Q: What does RPBE give for CoSi2 (Fm-3m) (fluorite-type structure, in biaxial tension in (100), equal strains in the plane, free along its normal)?
A: The mean in-plane true stress (at 12% biaxial strain) is 20.9 GPa.

Q: What does RPBE give for Ga2O3 (gallium oxide) (C2/m, monoclinic) (β-Ga2O3 structure type with b < c < a and β = 104°, under (010) biaxial tension, equal in-plane strains, zero out-of-plane normal stress) (remark: the structure may change to another form before the highest stress; past the first instability in r2SCAN)?
A: The mean in-plane true stress (at 14.8% biaxial strain) is 14.2 GPa and the mean in-plane true stress (at 15% biaxial strain) is 12.8 GPa.

Task: estimate the DFT-PBEsol result for Al (aluminum) (Fm-3m, cubic) (biaxial tension, ε_xx = ε_yy, σ_zz = 0, z ⊥ (110)).
Answer: mean in-plane true stress (at 0.8% biaxial strain) 1.05 GPa, mean in-plane true stress (at 2% biaxial strain) 2.51 GPa, mean in-plane true stress (at 4% biaxial strain) 4.71 GPa, mean in-plane true stress (at 6% biaxial strain) 6.57 GPa, mean in-plane true stress (at 8% biaxial strain) 8.13 GPa and mean in-plane true stress (at 10% biaxial strain) 9.35 GPa

Task: estimate the DFT-r2SCAN result for TiN (titanium nitride) (Fm-3m, cubic) (biaxial tension, ε_xx = ε_yy, σ_zz = 0, z ⊥ (111)).
Answer: mean in-plane true stress (at 0.8% biaxial strain) 4.72 GPa, mean in-plane true stress (at 2% biaxial strain) 11.3 GPa, mean in-plane true stress (at 4% biaxial strain) 21.0 GPa, mean in-plane true stress (at 6% biaxial strain) 29.5 GPa and mean in-plane true stress (at 8% biaxial strain) 37.1 GPa

Q: What does DFT-PBEsol give for SiO2 (silica) (P3121, trigonal) (alpha-quartz lattice, isotropic in-plane tensile strain on (10-10), stress-free in the perpendicular direction)?
A: The mean in-plane true stress (at 5.2% biaxial strain) is 5.50 GPa, the mean in-plane true stress (at 5.5% biaxial strain) is 5.99 GPa, the mean in-plane true stress (at 6% biaxial strain) is 7.00 GPa, the mean in-plane true stress (at 8% biaxial strain) is 10.9 GPa, the mean in-plane true stress (at 10% biaxial strain) is 14.7 GPa and the mean in-plane true stress (at 12% biaxial strain) is 18.4 GPa.